Simulation summary

hexagonal In1 Ni6 Sn1 (P-6m2)
functional: LDA
cell volume per atom: 12.1 Å^3/atom